Calculated properties

HSE06 run on Ti₂Cr (space group Cmcm, #63), uniaxial [010] strain of +2.4% finished: theoretical bandgap = 0.00 eV
r²SCAN+D3(BJ) run on Si₄GeC₃ (space group P4̄3m, #215), (001) plane strained biaxially by -0.8% finished: theoretical bandgap = 0.00 eV
DSH run on Ba₄AsSe₂I (space group P2/m, #10) finished: theoretical bandgap = 1.39 eV
HSE06 run on Re2NiSn3 (space group Cmmm) finished: theoretical bandgap = 0.00 eV
TASK run on Pb4SnSTe4 (space group R3m) finished: theoretical bandgap = 1.10 eV
r²SCAN+SOC run on Ir₂PtZn₄ (space group Cmmm, #65) finished: theoretical bandgap = 0.00 eV
HSEsol+SOC run on SrNiSiN (space group P4/nmm, #129), lattice parameters set to SrNiGeN values finished: theoretical bandgap = 0.00 eV
HSE06 run on K₄GaBr₅ (space group I4, #79) finished: theoretical bandgap = 4.33 eV
MS2 run on MgPd5 (space group Cmmm) finished: theoretical bandgap = 0.00 eV
WC run on PtNi₅ (space group P4/mmm, #123), lattice parameters set to CoNi₅ values finished: theoretical bandgap = 0.00 eV
HSE06+D3(BJ) run on Se (space group P3₁21, #152), +2.25% shear, axes [112̄0] and [0001] finished: theoretical bandgap = 1.08 eV; vs measured: unstrained Se (hexagonal, P3121): band gap 1.74 eV (300 K)
r2SCAN run on RhAsSe (space group P213), +1.5% biaxial strain in the (111) plane finished: theoretical bandgap = 0.92 eV